{"compound": "vacant oxygen site near the boundary between (11-20)-oriented ZnO and its amorphous Al2O3 overlayer", "system": "1.3 Å into the amorphous Al2O3 from interface 2, at a site bonded to 2 Al + 1 Zn", "method": "TASK", "remark": "one site in one model; shallow levels aren't counted; a lower structure may be missing", "charge state with the lowest formation energy at every Fermi level in the ZnO gap [e]": 2}